Computed values

We ran r2SCAN+rVV10 on Y2Rh3AuHg2 in Cmmm and found that its bulk elastic modulus is 140 GPa.
When Hf7Ba2O16 in R-3 is calculated with DFT (r2SCAN), the bulk elastic modulus is 197 GPa.
When GaGeRuO6 in P42nm is calculated with DFT (r2SCAN), the bulk elastic modulus is 235 GPa.
When InMnF5 in Pbam is calculated with r2SCAN+U, the bulk elastic modulus is 73 GPa.
When V3Ca4O7 in R-3 is calculated with r2SCAN+U, the bulk elastic modulus is 142 GPa.
When Be4Ba4Si19 in R3c is calculated with DFT (r2SCAN), the bulk elastic modulus is 74 GPa.
When MoBr2F in C2/c is calculated with r2SCAN+U+rVV10, the bulk elastic modulus is 34 GPa.
We ran DFT (r2SCAN) on SnV2 in I4/mmm and found that its bulk elastic modulus is 115 GPa.
When Zr3TiMnRuO in F-43m is calculated with DFT (r2SCAN), the bulk elastic modulus is 149 GPa.
We ran r2SCAN+rVV10 on FeMn2Nb3Si3 in Amm2 and found that its bulk elastic modulus is 170 GPa.
When Hf2TiTaGa2 in P-4m2 is calculated with DFT (r2SCAN), the bulk elastic modulus is 137 GPa.
In experiments on B6As (rhombohedral (icosahedral)), the bulk modulus is 150 GPa (298 K, Vinet equation-of-state fit, up to 47 GPa, synchrotron X-ray diffraction). We ran r2SCAN+rVV10 on B6As in Cmcm and found that its bulk elastic modulus is 193 GPa.
When La2Be2GeSi in P63mc is calculated with DFT (r2SCAN), the bulk elastic modulus is 82 GPa.
We ran DFT (r2SCAN) on InAuZn2O4 in P63/mmc and found that its bulk elastic modulus is 146 GPa.
When GaGe2Bi in R3m is calculated with DFT (r2SCAN), the bulk elastic modulus is 52 GPa.
When Cu8In6RhSnO16 in R-3m is calculated with DFT (r2SCAN), the bulk elastic modulus is 142 GPa.
When MnTiAs in P-62m is calculated with DFT (r2SCAN), the bulk elastic modulus is 120 GPa.
When SrLiAs in Pnma is calculated with r2SCAN+rVV10, the bulk elastic modulus is 43 GPa.
When RaI2 in Fm-3m is calculated with DFT (r2SCAN), the bulk elastic modulus is 20 GPa.
When Ni5Ba10O17 in Immm is calculated with DFT (r2SCAN), the bulk elastic modulus is 88 GPa.
When Cr2Te2S in Pbcn is calculated with r2SCAN+rVV10, the bulk elastic modulus is 79 GPa.
We ran r2SCAN+U on NiAsO4 in P21/c and found that its bulk elastic modulus is 189 GPa.
When BiNbO4 in P213 is calculated with DFT (r2SCAN), the bulk elastic modulus is 35 GPa.
We ran r2SCAN+rVV10 on Ga4In5Cs3 in I-4m2 and found that its bulk elastic modulus is 33 GPa.